θ-Al2O3 in C2/m, vacancy of Al next to a vacancy of O, charge +1, spin 1, on the Al site with 4 O at a mean 1.77 Å and the O site with 3 Al at a mean 1.83 Å, about C1 symmetry | DD-PBE0 on HSE06 geometries | net spin on all the Al atoms: -0.04 electrons | net spin on all the O atoms: 2.04 electrons